the reaction 2 Cu(s) + N2O(g) → Cu2O(s) + N2(g) was studied in RPBE//rev-vdW-DF2 (remark: not checked against measurements), where its electronic reaction energy equals -1.39 eV, its reaction free energy with each gas at 1 bar (200 °C) equals -1.45 eV, its reaction free energy with each gas at 1 bar (300 °C) equals -1.45 eV and its reaction free energy with each gas at 1 bar (400 °C) equals -1.46 eV.
the reaction Cu(P(CH3)3)Cp(g) + 17/2 H2O2(g) → Cu(s) + P(CH3)3(g) + CO2(g) + 4 CO(g) + 11 H2O(g) was studied in RPBE//rev-vdW-DF2 (remark: this method missed its lab check, putting depositions too far uphill), where its electronic reaction energy equals -23.66 eV, its reaction free energy with each gas at 1 bar (200 °C) equals -29.22 eV, its reaction free energy with each gas at 1 bar (300 °C) equals -30.30 eV and its reaction free energy with each gas at 1 bar (400 °C) equals -31.34 eV.
Within r2SCAN+rVV10//rev-vdW-DF2, the reaction Mo(N(CH3)2)4(g) + 16 H2O(g) → Mo(s) + 8 CO2(g) + 28 H2(g) + 2 N2(g) (remark: this method missed its lab check, putting depositions too far uphill) is found to have an electronic reaction energy of 12.34 eV, a reaction free energy with each gas at 1 bar (200 °C) of -4.30 eV, a reaction free energy with each gas at 1 bar (300 °C) of -6.67 eV and a reaction free energy with each gas at 1 bar (400 °C) of -9.12 eV.
the reaction Ru(CH3)Cp(CO)2(g) + 8 CH3CH(CH3)OH(g) → Ru(s) + 8 CH3C(CH3)O(g) + 2 CO(g) + 6 CH4(g) was studied in rev-vdW-DF2 (remark: this method missed its lab check, putting depositions too far uphill), where its electronic reaction energy equals 0.83 eV, its reaction free energy with each gas at 1 bar (200 °C) equals -5.48 eV, its reaction free energy with each gas at 1 bar (300 °C) equals -6.62 eV and its reaction free energy with each gas at 1 bar (400 °C) equals -7.74 eV.
the reaction Co(EtCp)2(g) + 4 chd(g) → Co(s) + 19/3 C6H6(g) + 6 H2(g) (chd: 1,3-cyclohexadiene) was studied in optB88-vdW//rev-vdW-DF2 (remark: this method missed its lab check, putting depositions too far uphill), where its electronic reaction energy equals -0.74 eV, its reaction free energy with each gas at 1 bar (200 °C) equals -6.05 eV, its reaction free energy with each gas at 1 bar (300 °C) equals -6.90 eV and its reaction free energy with each gas at 1 bar (400 °C) equals -7.77 eV.
Within rev-vdW-DF2, the reaction HfSi(s) + SiH4(g) → HfSi2(s) + 2 H2(g) (remark: not checked against measurements) is found to have an electronic reaction energy of -0.30 eV, a reaction free energy with each gas at 1 bar (200 °C) of -0.83 eV, a reaction free energy with each gas at 1 bar (300 °C) of -0.92 eV and a reaction free energy with each gas at 1 bar (400 °C) of -1.03 eV.
Within RPBE//rev-vdW-DF2, the reaction WOF4(g) + SiH(CH3)3(g) → W(s) + SiF4(g) + CO(g) + H2(g) + 2 CH4(g) (remark: this method missed its lab check, putting depositions too far uphill) is found to have an electronic reaction energy of -0.82 eV, a reaction free energy with each gas at 1 bar (200 °C) of -2.69 eV, a reaction free energy with each gas at 1 bar (300 °C) of -3.03 eV and a reaction free energy with each gas at 1 bar (400 °C) of -3.38 eV.
Within RPBE//rev-vdW-DF2, the reaction Sc(Me-amd)3(g) + SiH3CH3(g) → ScSi(s) + 3 C2H4(g) + 6 HCN(g) + 11/2 H2(g) + CH4(g) (Me-amd: N,N'-dimethylacetamidinate) (remark: this method missed its lab check, putting depositions too far uphill) is found to have an electronic reaction energy of 11.61 eV, a reaction free energy with each gas at 1 bar (200 °C) of 0.91 eV, a reaction free energy with each gas at 1 bar (300 °C) of -0.97 eV and a reaction free energy with each gas at 1 bar (400 °C) of -2.86 eV.
the reaction Zr(N(CH3)2)3Cp(g) + 2 SiH3N(CH3)2(g) → ZrSi2(s) + 5 CH3NCH2(g) + 5/2 C2H4(g) + 3 H2(g) was studied in optB88-vdW//rev-vdW-DF2 (remark: this method missed its lab check, putting depositions too far uphill), where its electronic reaction energy equals 6.93 eV, its reaction free energy with each gas at 1 bar (200 °C) equals 1.21 eV, its reaction free energy with each gas at 1 bar (300 °C) equals 0.15 eV and its reaction free energy with each gas at 1 bar (400 °C) equals -0.91 eV.
the overall reaction TiF$_4$ (g) + 3Si$_2$H$_6$ (g) → TiSi$_2$ (s) + SiF$_4$ (g) + 3H$_2$ (g) + 3SiH$_4$ (g) was studied in rev-vdW-DF2 (remark: this method missed its lab check, putting depositions too far uphill), where its electronic reaction energy equals -1.86 eV, its reaction free energy with each gas at 1 bar (200 °C) equals -3.13 eV, its reaction free energy with each gas at 1 bar (300 °C) equals -3.37 eV and its reaction free energy with each gas at 1 bar (400 °C) equals -3.60 eV.
Within r2SCAN+rVV10//rev-vdW-DF2, the reaction 13/3 ScSi(s) + ScCp2Cl(g) → 1/3 ScCl3(s) + 5 ScH2(s) + 13/3 SiC(s) + 17/3 C(s) (remark: this method missed its lab check, putting depositions too far uphill) is found to have an electronic reaction energy of -6.31 eV, a reaction free energy with each gas at 1 bar (200 °C) of -5.44 eV, a reaction free energy with each gas at 1 bar (300 °C) of -5.07 eV and a reaction free energy with each gas at 1 bar (400 °C) of -4.70 eV.
Within r2SCAN+rVV10//rev-vdW-DF2, the reaction Ti(N(CH3)2)2Cl2(g) + (CH3)3CNH2(g) → TiN(s) + 1/2 CH3CH(CH3)CH3(g) + 1/2 CH3C(CH2)CH3(g) + HN(CH3)2(g) + CH3NCH2(g) + 2 HCl(g) (remark: this method missed its lab check, putting depositions too far uphill) is found to have an electronic reaction energy of 2.21 eV, a reaction free energy with each gas at 1 bar (200 °C) of -0.06 eV, a reaction free energy with each gas at 1 bar (300 °C) of -0.45 eV and a reaction free energy with each gas at 1 bar (400 °C) of -0.85 eV.